DFT results

| Formula | System | Functional | Remark | ¹¹B isotropic HFCC [MHz] | ¹¹B anisotropic hyperfine constant b (A∥ = a + 2b) [MHz] |
|---|---|---|---|---|---|
| cubic boron nitride | C–C complex (C_B–C_N), charge +1, spin 1/2, about Cs symmetry, nucleus: B with 3 N at 1.55 to 1.59 Å and 1 C at 1.60 Å, 1.6 Å from the atom with the most spin, mean of 2 alike | r²SCAN on HSE06 geometries | in a test radical the isotropic part was over 25% off the all-electron value | -8.65 | 2.20 |